Calculated properties

| formula | space group | case | theory | computed E_gap [eV] |
|---|---|---|---|---|
| Fe2CoNi3 | P-3m1 | (11-20) surface, 6.2 Å film | HSEsol | 0.00 |